DFT results

r²SCAN+rVV10 gives the etch step (*N)2SiF2 + ClF3(g) → (*N)SiF3 + *N(ClF2) (ClF3 breaking the Si-N back bond; once the site has reacted with 1 HF) on amorphous Si3N4 with 4.3 F and 4.3 NH per nm² (at the Si that starts bonded to F at 1.58, F at 1.58, N at 1.72 and N at 1.74 Å, whose 1.72 Å bond breaks, 1.16 nm² cell) (remark: its edge-sharing tetrahedra may be unusually reactive; one patch of a glass that a learned potential made; one site of one small amorphous model; the surface is metastable, as it has a lower form) an equilibrium length of the product's new Si-F bond of 1.56 Å and an equilibrium length of the product's new N-Cl bond of 1.64 Å. r²SCAN+rVV10 predicts that the etch step (*Si)2(*SiH)Si• + C2F6(g) → (*Si)2(*SiH)SiF + CF3(CF2)(g) (the dangling bond taking F from C2F6) on H-Si(100) surface (2×1, 1 H on each dimer atom) (supercell cross-section 1.18 nm²) has an equilibrium length of the product's new Si-F bond of 1.62 Å. r²SCAN+rVV10 gives the etch step (*O)3Si(OSi(CH3)3) + HF(g) + NH3(g) → (*O)2SiF(OSi(CH3)3) + *OH + NH3(g) (HF breaking the Si-O back bond, with NH3 as the proton's relay) on SiO$_2$ (amorphous) with 2.1 × 10¹⁴ OSiMe3/cm² and 2.1 × 10¹⁴ OH/cm² (reaction site: Si, initial bonds to O: 1.59, 1.61, 1.65 and 1.65 Å, bond broken: 1.61 Å, cell area: 1.45 nm²) (remark: one patch of a glass that a learned potential made; one site of one small amorphous model) an equilibrium length of the product's new Si-F bond of 1.57 Å and an equilibrium length of the product's new O-H bond of 0.96 Å.